First-principles data

## KVO2(OH)2 (potassium dihydrogen vanadate) [Fdd2]
DFT (r2SCAN) results
density: 2.41 g/cm³
energy above competing phases: 18 meV/atom
cohesive energy: 4.66 eV/atom

## Y2ZrSb2 [I4/mmm]
r2SCAN+rVV10 results
net moment: 0.00 μB/atom

## Ga-doped Ge (10^20.07 cm⁻³) grown at 700 °C
r2SCAN results
remark: in holes, at the solubility limit
log10 of the doping limit per cm³: 20.82

## LaYTe3(101) [Pnma]
r2SCAN+rVV10 results
surface energy: 0.61 J/m2